Formula; Space group; Case; Functional; Remark; Result
reaction Ni(acac)2* → Ni(acac)* + acac* on Ni/Si-terminated NiSi(111) precovered with 2.6 N(CH3)2 per nm²; -; 1.54 nm² cell, acac: acetylacetonate; rev-vdW-DF2; "this method missed its lab check on clean surfaces' barriers; the layer rearranges into a higher form than its reference, and a lower one may exist; an adsorbed state may be short-lived; a lower path may have been missed; DFT didn't follow the whole path"; forward activation barrier from the adsorbed reactant 0.02 eV
NbN; P-6m2; interstitial Ir; RPBE on r²SCAN geometries; not checked against measurements; heat of solution of Ir from bulk iridium 10.67 eV
wurtzite ZnO; -; Na_Zn; DD-RSH-CAM; "not converged with the cell's size; the host's gap may be too wide; this method missed its lab check"; "(0/1+) donor level above the valence band 0.90 eV; (0/1+) donor level below the conduction band 3.04 eV"
the gas-phase ligand exchange WH(O)2Cl + SiH4 → WH2(O)2 + SiH3Cl; -; -; ωB97X-D3(BJ); -; "entropy change from separated reactants to the transition state on the singlet potential energy surface at 298 K and 1 bar -142.1 J/(mol K); ΔZPE‡ (singlet, relative to separated reactants) 7.9 kJ/mol"
ZrSiO4; I4_1/amd, tetragonal; V_Si, net spin 2 μB at charge 0 and 1 μB at charge -1; r2SCAN; "the same atoms are lower as another defect; from an extrapolated curve; such barriers missed their lab check, and real ones can be far lower"; classical barrier to electron trapping by the defect in charge state 0, from configuration-coordinate curves 1.08 eV
the gas-phase ion-pair formation e⁻ + B(NMe2) → B⁻ + NMe2⁺ (rearranged) + e⁻; -; -; CCSD(T)//ωB97X-D3(BJ); not checked against measurements; thermochemical threshold at 0 K 10.61 eV
the reaction NH3* + I* → NH2* + HI* on Al/Cu-terminated η2-CuAl(001) (axes b < c < a); -; -; r²SCAN+rVV10//rev-vdW-DF2; not checked against measurements; ΔE_rxn (species adsorbed separately) 1.57 eV
oxidative addition Mo(CH2CHCHCH2)2(g) + CH3CH2I(g) → Mo(CH2CHCHCH2)2(C2H5)I(g); -; -; PW6B95-D3(BJ)//ωB97X-D3(BJ); "the same calculation in ωB97M-V missed its lab check on transition metals' reaction enthalpies; the path may end in a higher isomer of the product"; ΔH_rxn at 298 K -178.0 kJ/mol
8-formula-unit BaTiO3 perovskite supercell with 1 Nb substituted for Ti and 1 N for O; -; lowest arrangement found, stress-free, space group Cm, pseudocubic axes a ≤ b ≤ c; PBEsol on r²SCAN+rVV10 geometries; not checked against measurements; "mean Born dynamical charge of nitrogen in the a direction -2.14 e; average Born effective charge of N along the b axis -2.14 e; mean Born effective charge Z*_cc of N -5.63 e"
NO on the mixed aluminum/ruthenium-terminated RuAl (110) surface; -; -; detailed balance with unit sticking on rev-vdW-DF2; this method missed its lab check on binding energies; "log10(k_des/s⁻¹) at 200 °C -13.5; log10(k_des/s⁻¹) at 300 °C -8.4; log10(k_des/s⁻¹) at 400 °C -4.8"
wurtzite AlN; P63mc; B on Al's site next to a vacancy of N, net spin 0 μB at charge +1 and 1 μB at charge 0; r2SCAN; such barriers missed their lab check, and real ones can be far lower; "classical barrier to electron trapping by the defect in charge state +1, from configuration-coordinate curves 0.02 eV; ΔE_b for e⁻ capture (Marcus), initial charge state +1 0.00 eV"
F occupying the oxygen site in underdense a-InGaZnO4 (ρ = 5.24 g cm⁻³); -; at an O site originally bonded to Zn at 2.02 Å, Zn at 2.04 Å, In at 2.22 Å, In at 2.23 Å; HSE06 (relaxed in HSE06); "a learned potential made the glass; not checked against measurements; one site in one model"; Fermi level, counted upwards from the conduction band minimum, at which the ion takes two electrons and parts into a neutral O vacancy and a distant ion (charge +1) 0.61 eV
amorphous In-Zn oxide (In:Zn = 1:5); -; Zn atom (bonded to 4 O at 1.95 to 2.04 Å), defect-free, quenched sample 3; LAK on r²SCAN geometries; "such values missed their lab check; a learned potential made the glass"; nuclear quadrupole coupling constant C_Q of ⁶⁷Zn 16.3 MHz
reaction in which the OH⁻ anion, accompanied by the N(CH3)4⁺ cation, splits the Si–C bond of Si(OH)2F–CH3 (a cluster model of a low-permittivity organosilicate) in water; -; 3 further explicit waters, etchant at 1 mol/L, its parts already together, associative path; ωB97M-V/C-PCM//B3LYP-D4; "this method missed its lab check; the change with temperature is unreliable; B3LYP-D4 and ωB97M-V disagree, so the saddle may be misplaced"; log10 k (Eyring, per bond, k in s⁻¹, 80 °C, 1 M preassociated etchant) -5.8
amorphous In-Zn mixed oxide with a molar In-to-Zn ratio of 1:2; -; O atom (bonded to 1 In and 3 Zn at 1.98 to 2.05 Å), defect-free, quenched sample 6; r²SCAN with semicore states; "such values missed their lab check; a learned potential made the glass"; ¹⁷O C_Q -2.08 MHz
aqueous Mo-O scission with the HF/H3O⁺ pair as the etchant (MoO2(OH)-OMoO2OH cluster for MoO3); -; 3 further explicit waters, etchant at 1 mol/L, its parts already together, a path on which the metal first binds the new group; ωB97M-V/C-PCM//B3LYP-D4; "this method missed its lab check; no saddle was found, so a constrained structure stands in for it; includes the metal's uptake of water; the metal may hold too few waters; forms with a further bridge, which can be much lower, were left out"; ΔG(TS3, Mo–O cleavage) vs. separated reactants at 25 °C -5.1 kJ/mol
HfN; Fm-3m, cubic; -; PBEsol on rescaled r²SCAN geometries; not checked against measurements; area-normalized bulk ballistic conductance G_bal/A along [1-21] at room temperature 1.17 ×10¹⁵ S/m²
H/Si(100)-(2×1) with H-Si-Si-H dimers; -; "etch step Br2(g) → Br (on a further Si) + Br (on a further Si), with the surface's Si-Si parted, and Si-H formed (the first reaction of Br2 near the Si-Si back bond of (*Si)SiBr3; once the site has reacted with 2 HBr), 1.18 nm² cell"; HSE06-D3(BJ)//r²SCAN+rVV10; not checked against measurements; "reactant adsorption energy (negative if bound) -0.45 eV; ΔE_rxn from isolated reactants to product -0.82 eV"
amorphous In-Ga-Zn-O (In:Ga:Zn = 10:1:1); -; "In atom (bonded to 5 O; to 6 O without the defect; 3.01 Å from the defect) at interstitial H (charge -1; as a hydroxyl; nearest metals In at 2.5 Å, In at 2.6 Å, In at 2.7 Å, In at 2.7 Å and In at 3.0 Å)"; HSE06 on r²SCAN geometries; "such values missed their lab check, which had only other elements; a learned potential made the glass; it may ionize in a larger cell; metals trap two of the electrons, and in HSE06 such forms are almost never as stable as charge +1; includes a lasting rearrangement of the glass"; ¹¹⁵In NQCC (C_Q) -95 MHz
Ge-I; -; (Si_Ge–S_Ge) defect complex, at the measured lattice, charge +1, spin 1/2, about Cs symmetry, nucleus: Ge with 4 Ge at 2.42 to 2.44 Å, 2.42 Å from the atom with the most spin; PBEsol on HSE06 geometries; -; spin-up minus spin-down electron count in the atom's Voronoi cell 0.028 electrons
rock-salt TaC; Fm-3m; Ni on Ta's site; RPBE; not checked against measurements; "Ω_rel -0.2 Å^3; rate of change of formation energy with (001) in-plane biaxial tensile strain 5 meV/%; ∂E_form/∂ε for [100] uniaxial loading with free lateral relaxation, tensile strain positive 2 meV/%"
reaction N2H4* → 2 NH2* on Ru(10-15) precovered with 1.2 chd per nm²; -; 1.69 nm² cell, chd: 1,3-cyclohexadiene; rev-vdW-DF2; -; "transition-state N–N bond length for the bond being broken 1.79 Å; magnitude of the imaginary frequency at the transition state in the rigid-slab approximation 465 cm-1; net adsorbate charge at the transition state from Bader analysis -0.06 e; ZPE difference between transition state and initial state -0.10 eV"
Cu at the W Σ3 (111) symmetric tilt GB with [1-10] tilt axis (bcc); -; one solute atom per 0.70 nm²; PBEsol; only its sign in r2SCAN was checked against measurements; ΔW_sep per solute atom (Rice-Wang), solute at the most stable site of either fracture surface, negative for embrittlement -0.54 eV
clean Ge(001)-(2×1) surface; -; "reaction AsH3(g) → AsH2* + H* (dissociative adsorption; AsH2 goes to the B atom and H to the Ge atom) at the two atoms of one dimer (bare Ge and bare B), 2.56 nm² cell"; rev-vdW-DF2//r²SCAN+rVV10; r2SCAN+rVV10 missed its lab check on barriers; "activation barrier from the adsorbed state 0.58 eV; transition-state energy relative to the separated reactants -0.11 eV; ΔE‡_rev 1.22 eV"
aqueous oxidation of the Si-Sb bond of SiH2(OH)-SbH2 (a cluster model of antimony-doped silicon) by HO2⁻; -; 3 further explicit waters, etchant at 1 mol/L, multistep oxidation; ωB97M-V/SMD//B3LYP-D4; this method missed its lab check; "effective activation Gibbs energy at 25 °C (maximum rise above the lowest preceding minimum, reactants and off-path minima included) 53.4 kJ/mol; decadic logarithm of the Eyring–Polanyi rate per bond in s⁻¹ at 25 °C with etchant at 1 mol dm⁻³ 3.4"
intermediate local minimum on the PES of the gas-phase insertion ZrCl4 + SiHCl → Zr(SiHCl2)Cl3; -; singlet, with both the old and the new bonds, off the path; r²SCAN-D4//ωB97X-D3(BJ); not checked against measurements; enthalpy minus the summed enthalpies of the isolated reactants, all at 298 K -105.6 kJ/mol
aqueous Si–N bond cleavage in Si(NH2)(OH)2-NH2 (Si3N4 cluster model) by H2O with the assistance of H3PO4; -; 3 further explicit waters, etchant at 1 mol/L, associative path; r²SCAN-D4/SMD//B3LYP-D4; this method missed its lab check; Gibbs energy ΔG at 25 °C of transition state 2 (2 hydrogen transfers) referenced to infinitely separated reactants -30.6 kJ/mol
hydroxylated monoclinic HfO2(-111), with 2.3 terminal OH and 2.3 bridging OH per nm²; -; reaction O-H* + RuCp2 → O-Ru(C5H5)* + CpH (first ligand exchange), 1.31 nm² cell; HSE06-D3(BJ)//r²SCAN+rVV10; "r2SCAN+rVV10 missed its lab check on barriers; the path ends above the lowest product, and the step's own rise may be far lower; the reference surface relaxed to a lower form"; E_a,overall incl. desorption (largest energy increase from any state to a later one) 3.10 eV
β-Si3N4(0001) with 6.0 NH2 and 6.0 NH per nm²; -; "reaction N-H* + N-Zr(C5H5)(NMe2)2* → (N)2Zr(C5H5)(NMe2)* + HNMe2 (later ligand exchange; following N-H* + ZrCp(NMe2)3 → N-Zr(C5H5)(NMe2)2* + HNMe2; the grafted Zr is bonded to one NH of the surface), 1.50 nm² cell"; transition-state theory on rev-vdW-DF2//r²SCAN+rVV10; "r2SCAN+rVV10 missed its lab check on barriers; may be largely strain"; "log10 of the barrier-crossing rate constant (k in s⁻¹) at 100 °C 3.7; log10 of the barrier-crossing rate constant (k in s⁻¹) at 200 °C 5.6; log10 of the barrier-crossing rate constant (k in s⁻¹) at 300 °C 6.8; log10 of the barrier-crossing rate constant (k in s⁻¹) at 400 °C 7.6"
wurtzite GaN; -; Re_Ga, charge +2, spin 1, about C3v symmetry, nucleus: N with 1 Re at 1.92 Å and 3 Ga at 2.02 to 2.04 Å, 1.92 Å from the atom with the most spin, mean of 3 alike; HSE06; -; spin-up minus spin-down p occupation in the atom's PAW sphere 0.029 electrons
BN; F-43m; Co on B's site, charge -1, spin 3/2, about Td symmetry, nucleus: N with 4 B at 1.56 to 1.58 Å, 3.0 Å from the atom with the most spin, mean of 12 alike; DD-PBE0 on HSE06 geometries; -; "isotropic part of the nitrogen-14 hyperfine tensor 0.34 MHz; ¹⁴N anisotropic hyperfine constant b (A∥ = a + 2b) 0.20 MHz; e²Qq/h (¹⁴N) -0.18 MHz; spin-up minus spin-down electron count in the atom's Voronoi cell 0.005 electrons"
N adsorbed on clean NiAl(110), coverage 8.7 nm⁻²; -; 0.92 nm² cell; r²SCAN+rVV10; "a rebuilt layer, which a real surface needn't reach; from a provisional projection"; "initial mean ICOHP of intact Ni–Al backbonds, surface Ni later bonded to 1 added N -1.55 eV; mean ICOHP of the intact Ni–Al back bonds after modification, for surface Ni bonded to 1 added N -1.41 eV"